With r²SCAN, we obtain for the recoil ejection of F from the surface of fluorinated monoclinic ZrO2(001), with 7.5 bridging F per nm² (kick along the outward normal to the F atom, which has 2 F-Zr bonds to the surface and is outermost, 1.07 nm² cell at 0 K) a mean length of its F-Zr bonds to the surface (before the kick) of 2.12 Å, a Bader charge of the kicked F (before the kick) of -0.75 e and a mean Bader charge of the Zr bonded to it (before the kick) of 2.67 e.